Formula; Case; Functional; Remark; Result
MoSe2 bilayer capped with a WSe2 monolayer and stacked AbA CaC AcA from bottom to top; sites labeled bottom to top, uppercase for anions and lowercase for cations, strained to the same lattice parameter; optB86b-vdW; not checked against measurements; "interplanar spacing across the van der Waals gap between layers 1 and 2 from the bottom 3.167 Å; interplanar spacing across the van der Waals gap between layers 2 and 3 from the bottom 3.180 Å"
5-layer stack of MoS2 in AbA BcB CaC AcA CbC stacking; anion positions in capital letters, lowest atomic plane first; optB86b-vdW; not checked against measurements; "interplanar spacing across the van der Waals gap between layers 1 and 2 from the bottom 3.036 Å; interplanar spacing across the van der Waals gap between layers 2 and 3 from the bottom 3.035 Å; interplanar spacing across the van der Waals gap between layers 3 and 4 from the bottom 3.059 Å; interplanar spacing across the van der Waals gap between layers 4 and 5 from the bottom 3.038 Å"
4-layer stack of InSe in AbbA CaaC AbbA BaaB stacking; anion positions in capital letters, lowest atomic plane first; rev-vdW-DF2; not checked against measurements; "interplanar spacing across the van der Waals gap between layers 1 and 2 from the bottom 3.009 Å; interplanar spacing across the van der Waals gap between layers 2 and 3 from the bottom 3.003 Å; interplanar spacing across the van der Waals gap between layers 3 and 4 from the bottom 3.078 Å"
3-layer stack of BN in Ab Bc Ab stacking; anion positions in capital letters, lowest atomic plane first; rev-vdW-DF2; not checked against measurements; "interplanar spacing across the van der Waals gap between layers 1 and 2 from the bottom 3.273 Å; interplanar spacing across the van der Waals gap between layers 2 and 3 from the bottom 3.273 Å"
3L WS2/MoS2/WS2 (AbA BcB CaC, bottom → top); sites labeled bottom to top, uppercase for anions and lowercase for cations, strained to the same lattice parameter; DFT (LDA); not checked against measurements; "interplanar spacing across the van der Waals gap between layers 1 and 2 from the bottom 2.910 Å; interplanar spacing across the van der Waals gap between layers 2 and 3 from the bottom 2.919 Å"
AbA BaB AcA BaB AbA polytype of 5-layer WSe2; anion positions in capital letters, lowest atomic plane first; DFT (LDA); not checked against measurements; "interplanar spacing across the van der Waals gap between layers 1 and 2 from the bottom 3.066 Å; interplanar spacing across the van der Waals gap between layers 2 and 3 from the bottom 3.090 Å; interplanar spacing across the van der Waals gap between layers 3 and 4 from the bottom 3.090 Å; interplanar spacing across the van der Waals gap between layers 4 and 5 from the bottom 3.066 Å"
5-layer stack of WS2 in AbA BcB CbC BcB CbC stacking; anion positions in capital letters, lowest atomic plane first; r2SCAN+rVV10; -; "interplanar spacing across the van der Waals gap between layers 1 and 2 from the bottom 3.126 Å; interplanar spacing across the van der Waals gap between layers 2 and 3 from the bottom 3.124 Å; interplanar spacing across the van der Waals gap between layers 3 and 4 from the bottom 3.125 Å; interplanar spacing across the van der Waals gap between layers 4 and 5 from the bottom 3.133 Å"
3-layer stack of WSi2N4 in AbBcBbA BcCaCcB CbBaBbC stacking; anion positions in capital letters, lowest atomic plane first; r2SCAN+rVV10; -; "interplanar spacing across the van der Waals gap between layers 1 and 2 from the bottom 2.994 Å; interplanar spacing across the van der Waals gap between layers 2 and 3 from the bottom 2.896 Å"
a stack of α-In2Se3 (fourfold side down), α-In2Se3 (fourfold side up) and α-In2Se3 (fourfold side down) (bottom to top) in AbBcA BaCcB CaAbC stacking; sites lettered from the bottom, anions in capitals; r2SCAN+rVV10; not checked against measurements; "interplanar spacing across the van der Waals gap between layers 1 and 2 from the bottom 3.067 Å; interplanar spacing across the van der Waals gap between layers 2 and 3 from the bottom 3.131 Å"